{"compound": "a-InGaZnO4 (cooling rate 270 K/ps)", "system": "Zn atom (bonded to 3 O; 2.67 Å from the defect) at interstitial H (charge -1; as a hydroxyl; nearest metals Ga at 2.6 Å, Zn at 2.6 Å, Ga at 2.7 Å, Zn at 2.7 Å and In at 3.0 Å)", "method": "LAK on r2SCAN geometries", "remark": "such values missed their lab check; a learned potential made the glass; it may ionize in a larger cell; metals trap two of the electrons, and in HSE06 such forms are almost never as stable as charge +1; includes a lasting rearrangement of the glass", "⁶⁷Zn quadrupole coupling C_Q (eQV_zz/h) [MHz]": 35.9}